Simulation summary

With DFT (LDA), we obtain for scheelite-type ThGeO4 a CBM effective mass of 0.56 m_0. With DFT-PBE, we obtain for ordered Ta1.5Nb0.5O5 [No. 25] ((100) biaxial strain, ε = -1%) a CBM effective mass of 0.59 m_0. With DFT-PBE, we obtain for Hf4Sn2SiGeO16 [No. 47] a CBM effective mass of 0.35 m_0. With DFT (r2SCAN), we obtain for beta-Si3N4 [P63/m] (at 15 GPa) a CBM effective mass of 0.49 m_0. In the lab, Si3N4 (amorphous) shows an electron mass of 0.5 m_e (film, approximate value).